First-principles data

Task: estimate the r2SCAN+rVV10 with HSE06 band edges result for Fm-3m Co(111) on P63/mmc SrAgP(0001) (remark: this method failed a lab check: a barrier's change between two metals on one substrate).
Answer: φBn 0.85 eV and φBp 0.09 eV

Q: What does r2SCAN+rVV10 with HSE06 band edges give for monolayer PtS2 on Rh(111) (remark: this method failed a lab check: a barrier's change between two contacts, against spectra)?
A: The φBn is 1.28 eV and the φBp is 1.37 eV.

Q: What does DFT (r2SCAN) give for Pt/GaN junction, Pt(311) on GaN(10-10), with Ge_Ga at the interface (sheet concentration of 2.02×10¹⁴ atoms/cm²) (remark: a lone dopant may differ; an idealized interface; this method failed its lab check on Si and Ge)?
A: The electron Schottky barrier height is 1.08 eV and the Schottky barrier height for holes is 1.28 eV.

Q: What does r2SCAN+rVV10 with HSE06 band edges give for the Sb(0001)/c-BN(110) interface (remark: this method failed a lab check: a barrier's change between two metals on one substrate)?
A: The φBn is 1.84 eV and the φBp is 3.95 eV.

Task: estimate the r2SCAN with HSE06 band edges result for the Nb3Ga2/Ge(110) interface (remark: this method failed its lab check).
Answer: φBn 0.40 eV and φBp 0.26 eV

Task: estimate the r2SCAN with HSE06 band edges result for the ScPt/Ge(001) interface (remark: this method failed its lab check).
Answer: φBn 0.28 eV and φBp 0.37 eV

Task: estimate the r2SCAN with HSE06 band edges result for Sn4As3 on α-Ga2O3(0001) (remark: this method failed its lab check).
Answer: φBn 1.20 eV and φBp 3.42 eV

Task: estimate the r2SCAN+rVV10 with HSE06 band edges result for P6/mmm VB2(10-12) on P42/mnm NiF2(100) (remark: this method failed a lab check: a barrier's change between two metals on one substrate).
Answer: φBn 2.32 eV and φBp 3.67 eV